{"compound": "NiSc7Br12", "space_group": "R-3", "method": "r²SCAN+rVV10", "B/G ratio": 1.46, "P-wave velocity V_P [km s⁻¹]": 3.79, "transverse speed of sound [km s⁻¹]": 2.27, "average sound velocity [km s⁻¹]": 2.51, "Debye temperature (Θ_D) [K]": 253, "minimum phonon thermal conductivity [W m-1 K-1]": 0.53}
{"compound": "Tl3BO3 (thallium(I) orthoborate)", "space_group": "P63/m, no. 176", "method": "HSE06", "calculated band gap [eV]": 2.1}